Computed values

[GGA-PBEsol] V2Ru in I4/mmm, tetragonal: formation energy from the elements = -0.3 eV/atom
[HSE] MnAg3 in Pm-3m (remark: not the ground state; doubtful: it includes the strain energy of another functional's geometry): formation energy from the elements = 0.0 eV/atom
[TM] CaReF6 in R-3m, rhombohedral: formation energy from the elements = -2.7 eV/atom
[r²SCAN] Ta3W3Ti2 in Immm, orthorhombic: formation energy from the elements = 0.0 eV/atom
[HSE] CsTlCu2Br4 in I222 (remark: doubtful: it relaxed to a cell whose proportions differ from the given one's by over 8%): formation energy from the elements = -1.0 eV/atom
[HSE] Zn4P in Pm-3m, cubic (remark: doubtful: it includes the strain energy of another functional's geometry): formation energy from the elements = 0.4 eV/atom
[BEEF-vdW] Mg4PdAu2 in R-3m, rhombohedral: formation energy from the elements = -0.6 eV/atom
[PET-OMAD-S (machine-learned potential)] YPd2Zn in Pmma, orthorhombic: formation energy from the elements = -0.7 eV/atom
[r2SCAN+rVV10] RuF2Br2 in Cmmm, orthorhombic (remark: not the ground state): formation energy from the elements = -1.3 eV/atom
[PET-MAD-S 1.6 (machine-learned potential)] In2AlBN4 in Amm2, orthorhombic: formation energy from the elements = -0.4 eV/atom
[r²SCAN] K2PbTa2O7 in I4/mmm, tetragonal: formation energy from the elements = -2.6 eV/atom
[optB88-vdW] Sc3C2 in P-3m1, trigonal (remark: doubtful: it includes the strain energy of another functional's geometry): formation energy from the elements = -0.6 eV/atom
[GAM] Nb4VRh5 in P4/mmm, tetragonal: formation energy from the elements = -0.3 eV/atom
[r²SCAN] Mo2FeGaN in P4/mmm, tetragonal: formation energy from the elements = -0.2 eV/atom
[HSE] NbVO5 in P4/nmm, tetragonal: formation energy from the elements = -2.6 eV/atom
[GGA-PBEsol] CaIn2PbCl6 in R3: formation energy from the elements = -1.4 eV/atom
[WC] BaLaAgSe3 in P21/m (remark: doubtful: it includes the strain energy of another functional's geometry): formation energy from the elements = -1.6 eV/atom
[LDA] Mn2FeGa3 in P4/mmm, tetragonal (remark: doubtful: it includes the strain energy of another functional's geometry): formation energy from the elements = 0.0 eV/atom
[r²SCAN] NiAg2In3 in P3m1, trigonal: formation energy from the elements = 0.1 eV/atom
[LDA] CaRu2BGe2 in P4/mmm (remark: doubtful: it includes the strain energy of another functional's geometry): formation energy from the elements = -0.5 eV/atom
[MACE-MPA-0 (machine-learned potential)] BaGa2HfO6 in P4/mmm, tetragonal: formation energy from the elements = -2.3 eV/atom
[r2SCAN+rVV10] CoPt7 in Fm-3m, cubic: formation energy from the elements = -0.1 eV/atom
[r2SCAN+D3(BJ)] In2Te3 in Imm2: formation energy from the elements = -0.4 eV/atom [lab value: In2Te3 (F-43m): formation enthalpy -191.7 kJ/mol]
[MACE-MPA-0 (machine-learned potential)] Ta2PtAl3 in R-3m, rhombohedral: formation energy from the elements = -0.6 eV/atom